{"formula": "SnCd2F6", "sg": "Cmcm", "xc": "PET-MAD-S 1.6 (machine-learned potential)", "V/N [Å³/atom]": 14.0}